Computed values

Formula & Space group & Method & Result \\
\hline
UNS & P4/nmm & r²SCAN & largest atomic magnetic moment 1.02 μB; saturation magnetization 0.25 T; abs((N_↑ − N_↓)/(N_↑ + N_↓)) at E$_F$ 100 %; energy gain of the FM state over the most stable alternative spin configuration 5 meV per magnetic atom \\
RbBiF6 & R-3 & HSE & theoretical band gap 5.3 eV \\